Simulation summary

NbW2Pt2Al4 intermetallic [C222], at 4 GPa by MS2 -> theoretical band gap 0.00 eV
BaPbRhGe2 [I4mm] by LDA (VWN) -> theoretical band gap 0.00 eV
K2HgSe2 (potassium mercury selenide) [C2/m] by DFT-r2SCAN -> theoretical band gap 1.99 eV
C5FeO5 [C2/c], +2% biaxial strain in the (001) plane, other dimensions held by HSE06+D3 -> theoretical band gap 4.92 eV